Simulation summary

Within transition-state theory on r2SCAN+rVV10, the reaction [C5H4N]* + Ru(EtCp)2 → EtCp* + [C5H4N]Ru(EtCp)* (Ru(EtCp)2 = bis(ethylcyclopentadienyl)ruthenium) at a full inhibitor layer of pyridine (bound by pyridine → C5H4N* + ½ H2; 4.6 per nm²), less one molecule per cell, on bare Mo(110) (1.54 nm² cell, gas at 10 Pa) (remark: not checked against measurements; from a constrained structure, not a true saddle; the final products' energy is unknown; with estimated vibrations) is found to have a log10 of the net turnover frequency in s⁻¹ at 150 °C, neglecting competing reactions of -33.5, a log10 of the net turnover frequency in s⁻¹ at 250 °C, neglecting competing reactions of -27.4 and a log10 of the net turnover frequency in s⁻¹ at 350 °C, neglecting competing reactions of -23.2. Within r2SCAN with a full core hole, an O atom (neighbours Ga at 1.80 Å (which has 3 O), Ga at 1.86 Å (4 O), Zn at 2.01 Å (4 O); 2.18 Å from the defect) at an O vacancy (charge +2; the missing O was bonded to 1 In, 1 Ga and 1 Zn; nearest metals Zn at 1.9 Å, In at 2.2 Å, Ga at 2.5 Å, Ga at 3.2 Å and Ga at 3.3 Å) in low-density non-crystalline InGaZnO4 (mass density 4.75 g/cm³) (broadening width 1 eV, energies corrected to reproduce the experimental peak in ZnO) (remark: not checked against measurements; a learned potential made the glass) is found to have a peak absorption cross section at the oxygen K edge (1st peak out of 3) of 1.24 Mb, an O K-edge absorption cross section at the 2nd of 3 peaks of 0.93 Mb and an oxygen K-edge X-ray absorption cross section at peak 3 of 3 of 0.70 Mb. Rh substituting for Si (RhSi) in 4H-SiC (ground-state configuration in each charge state) was studied in HSE (remark: not checked against measurements), where its acceptor level (0/-1) above Ev equals 2.20 eV, its pressure derivative of the (0/-1) level position above the valence-band maximum equals 7 meV/GPa and its pressure derivative of the (0/-1) level depth below the conduction-band minimum equals -5 meV/GPa. H2 adsorbed on amorphous SiO2 with 4.1 OH per nm², carrying the product of O-H* + Mo(C6H6)2 → O-Mo(C6H6)(C6H6·H)* (supercell area of 1.45 nm²) was studied in transition-state theory on ωB97M-V//r2SCAN+rVV10 (remark: not checked against measurements; one patch of a glass that a learned potential made; the precursor's own reaction is doubtful; the slab has a lower form), where its log10 of the rate constant for non-dissociative desorption in s⁻¹ at 350 °C equals 13.1 and its log10 of the rate constant for non-dissociative desorption in s⁻¹ at 450 °C equals 13.1. Within r2SCAN+rVV10, a t-HfO2 (110) slab in vacuum (P42/nmc, 6 cation layers) (indices referred to a 3.6 × 3.6 × 5.2 Å cell, 2 O adsorbed as peroxide per 26 Å² surface cell on each side) (remark: not checked against measurements) is found to have a mean bond length of peroxide O bound to 2 cations (at the surface) of 2.30 Å and a mean Bader charge of peroxide O bound to 2 cations (at the surface) of -0.69 e. wurtzite Al0.75Sc0.25N with Ca on 18.8% of the cation sites and compensating vacancies on 6.25% of the N sites (stress-free, one quasi-random Al27Sc12Ca9N45 cell) was studied in r²SCAN (remark: the same calculation in r2SCAN+rVV10 missed its lab check), where its optical dielectric constant normal to the c-axis equals 5.11 and its high-frequency dielectric constant parallel to the c axis equals 5.57. Sb substituting for Cd (SbCd) in zinc-blende CdS (at the chemical-potential limit giving the lowest formation energy, Δμ(Sb) = 0 eV, Δμ(Cd) = -1.11 eV (elemental references)) was studied in r2SCAN with HSE06 band edges (remark: an unsure finite-size correction; not checked against measurements), where its formation energy at the VBM for charge state +3 equals -0.97 eV. Within PBE0-D3(BJ), gaseous PtCl4 is found to have a triplet → BS singlet spin-state energy ΔE of 9.1 kJ mol⁻¹. Within transition-state theory on rev-vdW-DF2//r2SCAN+rVV10, the reaction O-H* + SiMe3(NMe2) → O-SiMe3* + HNMe2 (SiMe3(NMe2) = (dimethylamino)trimethylsilane) on amorphous MoO3 with 4.1 OH/nm² (model of the native oxide on Mo) (1.46 nm² supercell, gas pressure 10 Pa) (remark: this method missed its lab check on sticking probabilities; a lower, reacted state exists; an electron probably moves on adsorption; from a constrained structure, not a true saddle; one patch of a glass that a learned potential made; the adsorbed molecule is an ion; with estimated vibrations) is found to have a log10 of the net turnover frequency in s⁻¹ at 150 °C, neglecting competing reactions of 1.3, a log10 of the net turnover frequency in s⁻¹ at 250 °C, neglecting competing reactions of 0.5, a log10 of the net turnover frequency in s⁻¹ at 350 °C, neglecting competing reactions of 0.0 and a log10 of the net turnover frequency in s⁻¹ at 450 °C, neglecting competing reactions of -0.4. Within DFT-LDA, polar orthorhombic HfO2 (space group Pca2_1) with 3.12% of the cations replaced by Gd and 3.12% by Nb (stress-free, one SQS (Hf30GdNbO64), homogeneous switching, polar layers become spacers and spacers become polar) (remark: not checked against measurements; another path to the same state is lower) is found to have an energy barrier for polarization reversal of 128.5 meV per formula unit. gaseous Se(SiH3)Cl (name: chloro(silyl)selenium) was studied in binary-encounter-Bethe (BEB) theory on Hartree-Fock orbitals with an ωB97M-V threshold (remark: not checked against measurements), where its σ_ion (total, electron impact, 10 eV) equals 0.177 Å², its σ_ion (total, electron impact, 12 eV) equals 0.711 Å², its σ_ion (total, electron impact, 15 eV) equals 2.08 Å², its σ_ion (total, electron impact, 20 eV) equals 5.03 Å², its σ_ion (total, electron impact, 30 eV) equals 8.75 Å² and its σ_ion (total, electron impact, 50 eV) equals 11.3 Å². A C atom (in C2H7OSi; bonded to 3 H and Si; one of 2 alike) of reacted SiMe3(OH) (split into C2H7OSi (on Al and O) and CH3 (on Al)) on clean (0001)-oriented α-Al2O3 surface (surface concentration Γ = 0.73 nm⁻²) was studied in PBEsol ΔSCF on r2SCAN+rVV10 geometries (remark: its lab check passed, but had no case like this; other products may be lower), where its BE(C 1s) relative to E_vac of the surface prior to adsorption (single-line experimental calibration) equals 289.52 eV.